First-principles data

Crystal & Symmetry & Case & Theory & Remark & Result \\
\hline
alpha-GeSe & No. 62 & substitutional Gd on the Ge site & HSE06 + a hydrogenic model with r2SCAN's band mass & this method missed its lab check; 4f levels left out & (+/0) defect level above the top of the valence band 1.36 eV; donor ionization energy (+/0) 0.01 eV \\
m-hafnium(IV) oxide & - & C-Y pair (CO–YHf), energetically preferred configuration in each charge state & DD-r2SCAN & not checked against measurements & (3+/2+) defect level above the top of the valence band 2.94 eV; linear pressure coefficient of ε(+3/+2) − E_VBM -17 meV/GPa; rate of change with pressure of EC − ET for the (+3/+2) level 25 meV/GPa \\
BN & F-43m & vacancy of B, net spin 3 μB at charge 0 and 2 μB at charge -1 & r2SCAN & this method missed its lab check & acceptor ionization energy (0/-) 1.66 eV; (0/-) defect level below the bottom of the conduction band 3.33 eV \\
rhombohedral yttrium oxide fluoride & - & Br-on-F substitution (BrF) & DD-RSH-CAM & the host's gap may be too wide & (4+/3+) defect level above the top of the valence band 0.75 eV; (4+/3+) defect level below the bottom of the conduction band 7.77 eV \\
ordered Mg0.75Cd0.25Te & P-43m & O-on-Te substitution (OTe), ordered alloy & r2SCAN+rVV10 with HSE06 band edges + a polaron self-interaction correction & spin-orbit coupling matters here, and is left out; may be too deep; a charge may not be stable; the host's gap may be too narrow & (+/0) defect level above the top of the valence band 0.08 eV; donor ionization energy (+/0) 2.67 eV \\
ordered Mg0.25Zn0.75Se & P-43m & interstitial Pd atom (Pd_i), ordered alloy & G₀W₀@r2SCAN + r2SCAN relaxation energies & a lower state may be missing; less sure for a partly filled d or f shell; the host's gap may be too narrow; not converged with the cell's size; not checked against measurements & (+/0) defect level above the top of the valence band 1.02 eV \\
elemental silicon & - & Se-Sn pair (SeSi–SnSi), total magnetization (μB): 1 for q = +1, 0 for q = 0 & HISS & this method missed its lab check & (+/0) defect level above the top of the valence band 1.23 eV; donor ionization energy (+/0) 0.19 eV \\
nitrogen-on-oxygen substitutional defect in amorphous indium-gallium-zinc oxide (In:Ga:Zn molar ratio of 3:1:1) & - & O site, original bond lengths 1.92 Å (Zn), 2.06 Å (In), 2.08 Å (In) & r2SCAN & a learned potential made the glass; not checked against measurements, and a related check on crystals missed; one site in one model; includes a lasting rearrangement of the glass & (+/-) defect level above the top of the valence band 0.79 eV \\
C & Fd-3m & Mg on C's site next to O on C's site, in its lowest form at each charge & DD-r2SCAN & the spin is unsure & acceptor ionization energy (0/-) 2.31 eV; linear pressure coefficient of ε(0/-1) − E_VBM 2 meV/GPa; rate of change with pressure of EC − ET for the (0/-1) level 4 meV/GPa \\
ordered Sc0.125Al0.875N & Cm & Mn-on-Sc substitution (MnSc), ordered alloy & DD-RSH-CAM & less sure for a partly filled d or f shell; this method missed its lab check & (2+/+) defect level above the top of the valence band 0.90 eV; (2+/+) defect level below the bottom of the conduction band 5.10 eV; (+/0) defect level above the top of the valence band 1.55 eV; donor ionization energy (+/0) 4.45 eV; acceptor ionization energy (0/-) 2.55 eV; (0/-) defect level below the bottom of the conduction band 3.45 eV \\
an extra Ni atom in phosphosilicate glass with one P to eight Si & - & mean over cells' lowest sites & PBEsol on r2SCAN geometries & not checked against measurements; the glass is a bond-switching model; this method may prefer other sites & (+/0) defect level above the top of the valence band 2.74 eV; acceptor ionization energy (0/-) 3.66 eV \\
low quartz (silicon(IV) oxide) & - & Hf-N pair (HfSi–NO), energetically preferred configuration in each charge state & DD-r2SCAN & the pair may not be bound; not checked against measurements & (+/0) defect level above the top of the valence band 3.61 eV; linear pressure coefficient of ε(+1/0) − E_VBM 71 meV/GPa; rate of change with pressure of EC − ET for the (+1/0) level 58 meV/GPa \\
ordered Ga0.25Al0.75P & P-43m & interstitial Mo atom (Mo_i), ordered alloy & DD-RSH-CAM & a lower state may be missing; less sure for a partly filled d or f shell; this method missed its lab check & (2+/+) defect level above the top of the valence band 0.70 eV; (2+/+) defect level below the bottom of the conduction band 1.76 eV; (+/0) defect level above the top of the valence band 1.28 eV; donor ionization energy (+/0) 1.18 eV \\
gallium monophosphide & - & Mg-O pair (MgGa–OP), energetically preferred configuration in each charge state & r2SCAN & not checked against measurements & (-/2-) defect level above the top of the valence band 1.55 eV; linear pressure coefficient of ε(-1/-2) − E_VBM -8 meV/GPa; rate of change with pressure of EC − ET for the (-1/-2) level -11 meV/GPa \\
W atom dissolved interstitially in amorphous Al3O3N & - & averaged over cells with only the lowest-energy site of each counted & PBEsol on r2SCAN geometries & not checked against measurements; a learned potential made the glass & (4+/3+) defect level above the top of the valence band 1.24 eV; (3+/+) defect level above the top of the valence band 2.02 eV; (+/0) defect level above the top of the valence band 2.32 eV \\
monoclinic ZrO2 & P21/c & Ti on Zr's site, net spin 0 μB at charge 0 and 1 μB at charge -1 & DD-r2SCAN & - & acceptor ionization energy (0/-) 4.01 eV; (0/-) defect level below the bottom of the conduction band 2.00 eV \\
vanadium on In's site in free-standing monolayer InSe & - & - & HSE06 & such values missed their lab check & acceptor ionization energy (0/-) 1.87 eV; (0/-) defect level below the bottom of the conduction band 0.40 eV; ε(0/-1) − E_vac -4.57 eV \\
cubic yttrium sesquioxide & - & Bi-on-Y substitution (BiY), at the Y site with 6 O neighbors (average distance 2.28 Å), spin moment 1 μB in the -3 charge state and 0 μB in the -4 charge state & r2SCAN & one charge is never the lowest (negative U); it has rearranged away from the named sites; the same atoms are lower as another defect; this method missed its lab check & (3-/4-) defect level above the top of the valence band 4.45 eV; (3-/4-) defect level below the bottom of the conduction band 0.22 eV \\
α-aluminum(III) oxide & R-3c & Cl-Ga pair (ClO–GaAl), energetically preferred configuration in each charge state & HSE06 & not checked against measurements & (2+/+) defect level above the top of the valence band 0.03 eV; linear pressure coefficient of ε(+2/+1) − E_VBM -16 meV/GPa; rate of change with pressure of EC − ET for the (+2/+1) level 68 meV/GPa \\
gallium mononitride & - & Mg-Zn pair (MgGa–ZnGa), total magnetization (μB): 1 for q = -1, 0 for q = -2 & DD-r2SCAN & the pair isn't bound at some charges & (-/2-) defect level above the top of the valence band 1.29 eV; (-/2-) defect level below the bottom of the conduction band 2.41 eV \\
ordered GeSe0.25S0.75 & P-1 & O-on-S substitution (OS), ordered-alloy cell, site 2i, Ge coordination number 3, mean interatomic distance to these Ge atoms 2.43 Å & r2SCAN+rVV10 with HSE06 band edges & a charge may not be stable & (0/2-) defect level above the top of the valence band 1.46 eV; (0/2-) defect level below the bottom of the conduction band 0.16 eV \\
ordered AlSb0.5As0.5 & P-4m2 & Ru-on-Al substitution (RuAl), ordered alloy & r2SCAN+rVV10 with HSE06 band edges & spin-orbit coupling matters here, and is left out; less sure for a partly filled d or f shell & (+/0) defect level above the top of the valence band 0.55 eV; donor ionization energy (+/0) 0.78 eV; acceptor ionization energy (0/-) 1.16 eV; (0/-) defect level below the bottom of the conduction band 0.17 eV \\
β-trisilicon tetranitride & - & Al-vacancy pair (AlSi–VN), at the N site with 3 Si neighbors (average distance 1.73 Å), spin moment 0 μB in the +2 charge state and 1 μB in the +1 charge state & HSE06 & one charge is never the lowest (negative U) & (2+/+) defect level above the top of the valence band 1.43 eV; (2+/+) defect level below the bottom of the conduction band 4.34 eV \\
cubic strontium titanium trioxide & - & Cd-on-Ti substitution (CdTi) & DD-RSH-CAM & - & (+/0) defect level above the top of the valence band 0.91 eV; donor ionization energy (+/0) 3.36 eV; (0/2-) defect level above the top of the valence band 1.33 eV; (0/2-) defect level below the bottom of the conduction band 2.93 eV \\
ordered Mg0.5Zn0.5Se & P-4m2 & Cu-on-Zn substitution (CuZn), ordered alloy & HSE06 & less sure for a partly filled d or f shell; the host's gap may be too narrow; this method missed its lab check & acceptor ionization energy (0/-) 1.01 eV; (0/-) defect level below the bottom of the conduction band 1.93 eV \\
BiSbTe3 & P2/m & interstitial As atom (As_i), ordered alloy & HSE06 & an unsure finite-size correction; a lower state may be missing; spin-orbit coupling matters here, and is left out; this method missed its lab check & (3+/-) defect level above the top of the valence band 0.34 eV; (3+/-) defect level below the bottom of the conduction band 0.30 eV \\
aluminium nitride & - & S-Si pair (SN–SiAl), energetically preferred configuration in each charge state & DD-r2SCAN & not checked against measurements & (+/0) defect level above the top of the valence band 4.99 eV; linear pressure coefficient of ε(+1/0) − E_VBM 15 meV/GPa; rate of change with pressure of EC − ET for the (+1/0) level 29 meV/GPa \\
zinc-blende BP & F-43m & Se on P's site & r2SCAN with HSE06 band edges + a hydrogenic model with r2SCAN's band mass & this method missed its lab check & (+/0) defect level above the top of the valence band 1.91 eV; donor ionization energy (+/0) 0.06 eV \\
an adatom of Al on free-standing monolayer SnO & - & - & HSE06 & the defect holds the carrier little better than the perfect sheet does; the same atoms are lower as another defect; such values missed their lab check & (2+/+) defect level above the top of the valence band -0.09 eV; (2+/+) defect level below the bottom of the conduction band 4.08 eV; ε(+2/+1) − E_vac -6.19 eV \\
zinc-blende ZnS & F-43m & interstitial Ti & r2SCAN with HSE06 band edges & a lower state may be missing; less sure for a partly filled d or f shell; the host's gap may be too narrow & (2+/+) defect level above the top of the valence band 1.78 eV; (2+/+) defect level below the bottom of the conduction band 1.59 eV \\
MgAl2O4 spinel & Fd-3m & Er on Mg's site & HSE06 + a hydrogenic model with r2SCAN's band mass & the host's gap may be too narrow; this method missed its lab check; 4f levels left out & (+/0) defect level above the top of the valence band 7.10 eV; donor ionization energy (+/0) 0.08 eV \\
cubic scandium sesquioxide & - & interstitial Au atom (Au_i) & HSE06 & a lower state may be missing; spin-orbit coupling matters here, and is left out; less sure for a partly filled d or f shell; an unsure finite-size correction; a charge may not be stable; the carriers may be the host's own; the host's gap may be too narrow; this method missed its lab check & (5+/4+) defect level above the top of the valence band 0.46 eV; (5+/4+) defect level below the bottom of the conduction band 5.26 eV \\